{"formula": "C11H9O10", "sg": "P-3", "case": "gap: G0W0, wavelength: 589, thickness: 500", "xc": "r2SCAN", "calculated Kane energy of the transition across the least direct gap [eV]": 0.00}